First-principles data

Crystal; Space group; Case; Theory; Remark; Result
Ag3Mg6ZnAl2Te12; I-42m; -; DFT-r2SCAN; -; mean atomic volume 32.2 Å^3/atom
ScIn2O2; R-3m, No. 166; (0001) face; DFT-r2SCAN; on the second side of (0001), next to In; "kinetic barrier to dissociative adsorption of H2 gas with the r2SCAN meta-GGA 1.29 eV; r²SCAN co-adsorption energy of adjacent H2 fragments 0.80 eV; transition-state (TS) energy for H2 splitting at the r2SCAN level 1.29 eV"
NiCr2Si2O8; P21/c; -; r²SCAN+U; -; "modulus of rigidity 90 GPa; elastic modulus (E) 226 GPa"
Ca7Zn16GeSb16; C2/m, No. 12; -; HSEsol; -; calculated energy gap 0.57 eV
cubic zirconium oxysulfide; -; (221) face; DFT-r2SCAN; -; surface energy per unit area 0.95 J/m²
Na2Ni2Mo3O12; P-1, No. 2; -; r²SCAN+U; -; net magnetic moment μ 0.00 Bohr magnetons per atom
Ti3TaSiB7; Cmcm, No. 63; -; DFT-r2SCAN; -; "modulus of rigidity 244 GPa; elastic modulus (E) 556 GPa"
Mo2Pd; C2/m; (001) surface; DFT-r2SCAN; -; ΔE_F* (r2SCAN) -0.06 eV
MgW2CN2; P63/mmc, No. 194; -; DFT-r2SCAN; -; net magnetic moment μ 0.00 Bohr magnetons per atom
LaBiO4; P2/c, No. 13; (11-1) face; HSE06, as a correction to r²SCAN+rVV10; about 0.3 eV less on a face of like energy; "HSE06 ionisation potential (IP) 7.83 eV; hybrid-functional (HSE06) electron affinity at the most stable facet 5.25 eV"
PtCr2O6; P42/mnm; (111) surface; DFT-r2SCAN; -; surface energy per unit area 1.50 J/m²
Mo3CH3; P3m1, No. 156; -; DFT-r2SCAN; -; compression modulus 272 GPa